DFT results

compound; theory; remark; thermochemical threshold energy at 0 K [eV]
appearance of Br⁺ from gaseous MoOBr3 under electron impact (co-products: MoOBr2 + 2 e⁻); B2GP-PLYP-D3(BJ)//ωB97X-D3(BJ); not checked against measurements; 14.64
the gas-phase dissociative ionization e⁻ + SbOCl2 → SbCl2 + O⁺ + 2 e⁻; ωB97M-V//ωB97X-D3(BJ); not checked against measurements; 16.72
the gas-phase dissociative ionization e⁻ + GaH2(PH3) → GaH(PH3) + H⁺ + 2 e⁻; r2SCAN-D4//ωB97X-D3(BJ); not checked against measurements; 15.72
SiHFCl⁻ formation by electron attachment to gas-phase SiHFClBr with loss of a neutral bromine atom; ωB97M-V//ωB97X-D3(BJ); not checked against measurements; 1.93